| Compound | System | Functional | Remark | Result |
|---|---|---|---|---|
| amorphous phase of In-Ga-Zn-O with 1:2:1 cation stoichiometry | O atom (bonded to 1 In and 2 Ga at 1.85 to 2.13 Å), melt-quench model no. 7, without defects | LAK on r2SCAN geometries | such values missed their lab check; a learned potential made the glass | quadrupole coupling C_Q of ¹⁷O 4.23 MHz |
| sphalerite-type cadmium telluride | Au_{i} center | r2SCAN+rVV10 | - | Bader charge of the Au atom (defect charge +1) -0.25 e |
| an O vacancy with added F near the interface of SiO2 on GaN(1-100) | 0.7 Å into the amorphous SiO2 from interface 1 | HSE06 | one site in one model | net spin moment (charge state +1) 0.00 μB; length of the F atom's shortest bond, to Si (charge state +1) 1.664 Å; intrinsic atomic orbital (IAO) charge of the F atom (charge state +1) -0.44 e |
| XeF2 adsorbed on Ge(100)-(2×1) with one OH and one H per dimer, all OH on the same side of the row | coverage 0.78 per nm², reacted: split into Xe (unbound) and 2 × F (on Ge), 2 Xe-F bonds opened | r2SCAN+rVV10 | not checked against measurements; other products may be lower | reactive adsorption energy from the gas (negative if exothermic) -5.56 eV |